With MACE-MPA-0 (machine-learned potential), we obtain for NiSi2 [Fm-3m] (+1.2% uniaxial strain along [001]) a lowest zone-centre optic mode frequency (negative when imaginary) of 258.4 1/cm.

With PBEsol, we obtain for TiGeO4 [Cmmm] a volume per atom of 9.9 Å3/atom.

Calculations on Pb4InTe5 [I4/mmm] (uniaxial strain ε = -3% along [100]) with PBEsol yield an E_strained − E_unstrained of 4.203 meV/atom and an axial stress under uniaxial loading (tensile positive) of -1.406 GPa.

Calculations on rutile SnO2 with HSE06@PBE yield a calculated minimum direct energy gap of 3.001 eV. In the lab, SnO2 (P42/mnm) shows a band gap of 3.6 eV (bulk).

Calculations on OsCo [Pm-3m] with PBEsol yield a magnetization M of 0.70 μB per atom.

With PET-OMat-S (machine-learned potential), we obtain for CSi7 [Cm] (+1.5% equibiaxial strain in (001)) an E_strained − E_unstrained of 4.980 meV/atom and an average in-plane stress (σ_xx + σ_yy)/2 (tensile > 0) of 2.977 GPa.

With LDA, we obtain for wurtzite HgTe a B_0 of 47 GPa. When HgTe (zincblende, F-43m) is measured, the bulk modulus is 43 GPa.

Calculations on CeCsO2 [P4/mmm] with LDA yield an average Fermi velocity of 1.116 10⁵ m/s and a largest atomic spin magnetic moment of 0.210 μ_B.

With PBE, we obtain for AlGa5P3Sb3 [P3m1] a ΔH_f of -0.22 eV/atom.

With PBE, we obtain for a sheet of Ge2MoCrTe6 a unit-cell parameter a of 6.979 angstrom, a mean nearest-neighbour distance of 2.628 angstrom, a thickness t measured between outermost atomic centres of 3.495 angstrom, a min. Ge–1NN distance of 2.417 angstrom and a distance from Ge to its farthest first-shell neighbor of 2.635 angstrom.

Calculations on Zn3Au [Pm-3m] (lattice fixed to that of AuCu3) with PBE yield an average Fermi velocity of 12.92 10⁵ m/s, a Drude ħω_p (rms average over x, y and z) of 9.215 eV and a ⟨ρλ⟩ (orientational average) of 8.485 10⁻¹⁶ Ω m².

Calculations on ordered LiTa0.5Nb0.5O3 [R3] (+1% equibiaxial strain in (0001)) with PBEsol (remark: doubtful) yield an electron effective mass of 1.36 m_0.